At the DFT-PBE level, the (011) surface of AuCd-type MoPt shows a work function of 4.8 eV.

According to PET-MAD, the (10-12) surface of AcCuGe in P63/mmc, hexagonal has an adsorption energy of intact CH4 from a machine-learned potential, with geometries optimized by the same potential of -0.47 eV and a machine-learned force field (MLFF) energy of side-by-side CH4 dissociation products at MLFF-optimized geometries of -0.49 eV.